Computed values

- Ca3SeTe2 (P-3m1), using the Ca3STe2 cell parameters: HSE calculated smallest direct gap 3.295 eV, hole mass (harmonic mean over directions) 0.347 m_e, shear modulus (Hill average) 30.62 GPa, Young's modulus (Hill average) 76.26 GPa, elastic constant C11 87.94 GPa, elastic constant C12 26.90 GPa
- TiNbRh6Tl4 (Cmmm): r²SCAN density 12.71 g/cm³, mean distance to the nearest neighbour 2.749 Å, lattice constant a 6.303 Å, lattice constant b 20.81 Å, lattice constant c 3.139 Å, mean distance from the Tl site to its 14 nearest neighbours 3.064 Å
- HfGe7N8O4 (Imm2): r²SCAN volume 14 Å³ per atom
- CdFeC2O6 (R-3), spins alternating (0001) planes: r²SCAN density 4.555 g/cm³, mean distance to the nearest neighbour 1.472 Å